First-principles data

According to DFT (r2SCAN), Ag2InGaTe4 [I-4] has a lattice thermal conductivity in its best direction at 300 K by the Boltzmann equation in r2SCAN of 1.72 W/(m K) and a rise in the lattice thermal conductivity in r2SCAN at 300 K with one isotope of each element of 0.35 %. According to DFT (r2SCAN), β-BaB₄O₇ has a bulk modulus of 174 GPa. At the DFT (r2SCAN) level, FeTaO₄ [P2/c] shows a shear modulus of 87 GPa and a Young's modulus of 229 GPa. At the r²SCAN+DMFT at 600 K with a fixed double counting, paramagnetic, with an assumed rate for phonons level, Bi2Ru2O7 [Fd-3m] (double counting: fixed, bands: r2scan, kelvin: 600) shows a paramagnet's resistivity at 600 K by DMFT of 172 μΩ cm. At the DFT (r2SCAN) level, the (001) surface of CuIn5Se4S4 [P-42m] shows an ionization potential of 6.32 eV. At the DFT (r2SCAN) level, Tm₃GaN [Pm-3m] shows a bulk modulus of 106 GPa. According to r²SCAN+U, spinel MgIn₂O₄ [Fd-3m] has a share of the heat-carrying phonons' scattering that is by four-phonon collisions at 300 K by the Boltzmann equation in r2SCAN+U of 4.2 %. According to G0W0@r²SCAN (with r²SCAN's spin-orbit coupling added), HfGeO4 [I41/a] has a calculated excess of the least direct gap over the band gap by G0W0 with spin-orbit coupling of 0.12 eV. According to hybrid DFT (HSE06), RbNaO [P4/nmm] has a calculated band gap of 3.81 eV. At the r²SCAN+U+rVV10 level, a TlTiSbO₆(2-1-12) slab [P312] shows a surface energy of 1.23 J/m². At the r²SCANh level, BiScO4 [P2/c] shows a calculated band gap of 2.51 eV. At the hybrid DFT (HSE06) level, Mo₂SiO₈ [P2/c] shows a lattice thermal conductivity in its best direction at 300 K by the Boltzmann equation in HSE06 of 10.89 W/(m K).